the K2 O1(0001) surface in P3̄ (thickness t = 4.5 Å) was studied in PBE, where its surface energy σ equals 0.01 J/m².

Within LDA, the Ca1 Ge2 Pd2(100) surface in I4/mmm (thickness t = 4.4 Å) (remark: doubtful: it includes the strain energy of another functional's geometry) is found to have a surface energy σ of 1.16 J/m².

the Ge1 Si3 Ta1 W1(010) surface in Amm2 (thickness t = 9.2 Å) was studied in PET-OMat-S (machine-learned potential), where its surface energy σ equals 1.82 J/m².

Within PBEsol, the TiAl3-type NbGa₃(100) surface (thickness t = 7.5 Å) is found to have a surface energy σ of 1.79 J/m².

the Si1 Ti2 Zn1(110) surface in Pmmm (thickness t = 4.5 Å) was studied in PET-OMat-S (machine-learned potential), where its surface energy σ equals 1.52 J/m².

Within PBEsol, the C11b Cr₂Al(110) surface (thickness t = 6.2 Å) (remark: doubtful) is found to have a surface energy σ of 2.61 J/m².

Within PBEsol, the tetragonal Mn₂As(001) surface in P4/nmm (thickness t = 12.6 Å) (remark: doubtful: it includes the strain energy of another functional's geometry) is found to have a surface energy σ of 1.37 J/m².

the Ca1 Cl2(110) surface in Fm3̄m (thickness t = 9.4 Å) was studied in revPBE (remark: doubtful: it includes the strain energy of another functional's geometry), where its surface energy σ equals 0.10 J/m².

The (100) surface of Cu2NI in I-4m2 (5.3 Å film) was studied in LDA, where its surface energy σ equals 0.56 J/m².

the B3 N2 P1(010) surface in Cm (thickness t = 4.0 Å) was studied in PBE, where its surface energy σ equals 2.03 J/m².

the rutile TiO₂(001) surface (thickness t = 8.8 Å) was studied in LDA, where its surface energy σ equals 1.50 J/m². As measured, TiO2 (rutile, P42/mnm) has a mean surface energy of 2.2 J/m² (surface enthalpy).

Within PET-OMat-S (machine-learned potential), the Br1 P1 Sb1 Tl1(112̄0) surface in R3m (thickness t = 7.9 Å) is found to have a surface energy σ of 0.09 J/m².

Within PBEsol, the (11-20) surface of MgZnO2 in P3m1 (9.8 Å film) is found to have a surface energy σ of 1.23 J/m².

The (010) surface of HfZrTiN3 in Imm2 (4.5 Å film) was studied in PBE, where its surface energy σ equals 1.38 J/m².

the sphalerite-type CdTe(110) surface (thickness t = 11.5 Å) was studied in PET-OMat-S (machine-learned potential), where its surface energy σ equals 0.19 J/m².

the ferroelectric orthorhombic ZrO₂(010) surface (thickness t = 5.1 Å) was studied in r2SCAN, where its surface energy σ equals 1.72 J/m². When ZrO2 (monoclinic, P21/c) is measured, the mean surface energy is 3.4 J/m² (surface enthalpy, anhydrous surface, averaged over facets, calorimetry on nanoparticles).

The (11-20) surface of Pb3CdTe4 in R-3m (9.0 Å film) was studied in PBEsol, where its surface energy σ equals 0.28 J/m².

Within LAK, the B2 N1 P1(112̄0) surface in R3m (thickness t = 8.7 Å) (remark: doubtful: it includes the strain energy of another functional's geometry) is found to have a surface energy σ of 0.42 J/m².

Within MACE-MPA-0 (machine-learned potential), the scheelite-type HfGeO₄(001) surface (thickness t = 5.3 Å) is found to have a surface energy σ of 0.86 J/m².

The (110) surface of rock-salt TiN in Fm-3m (9.0 Å film) was studied in MEAM (force field), where its surface energy σ equals 2.62 J/m².

Within r2SCAN, the Cd1 Se2 Zn1(112̄0) surface in R3m (thickness t = 8.4 Å) (remark: doubtful: it includes the strain energy of another functional's geometry) is found to have a surface energy σ of 0.34 J/m².

Within rigid-ion Morse (force field), the (010) surface of GeSiO4 in P21/c (8.7 Å film) is found to have a surface energy σ of 1.89 J/m².

Within revPBE+D3(BJ), the Bi1 Na1 S2(112̄0) surface in R3̄m (thickness t = 12.2 Å) (remark: doubtful: it includes the strain energy of another functional's geometry) is found to have a surface energy σ of 0.79 J/m².

the C1 N1 Nb2(112̄0) surface in P3m1 (thickness t = 9.9 Å) was studied in PET-MAD-S 1.6 (machine-learned potential), where its surface energy σ equals 1.77 J/m².

Within PET-OMat-S (machine-learned potential), the Al1 Cu1 Ni1(010) surface in Cm (thickness t = 8.2 Å) is found to have a surface energy σ of 1.75 J/m².

Within PET-OMat-S (machine-learned potential), the (11-20) surface of InGaTe2 in R-3m (6.4 Å film) is found to have a surface energy σ of 0.22 J/m².

Within PBEsol, the B-Ta₂O₅(001) surface (thickness t = 10.7 Å) is found to have a surface energy σ of 1.67 J/m².

Within MACE-MPA-0 (machine-learned potential), the Pt3 Se4 Te2(100) surface in C2/m (thickness t = 13.4 Å) is found to have a surface energy σ of 0.62 J/m².

Within PET-MAD-S 1.6 (machine-learned potential), the Hf1 N5 Ti2 V2(001) surface in Immm (thickness t = 15.0 Å) is found to have a surface energy σ of 3.01 J/m².

the N1 W1(101̄0) surface in P6₃mc (thickness t = 7.5 Å) was studied in PBE (remark: doubtful: it includes the strain energy of another functional's geometry), where its surface energy σ equals 1.34 J/m².

Within PET-OMAD-S (machine-learned potential), the (11-20) surface of NiAs-type ZrTe in P63/mmc (7.5 Å film) is found to have a surface energy σ of 0.94 J/m².

Within PET-OMAD-S (machine-learned potential), the Pb1 Se2 Sn1(112̄0) surface in R3̄m (thickness t = 6.5 Å) is found to have a surface energy σ of 0.58 J/m².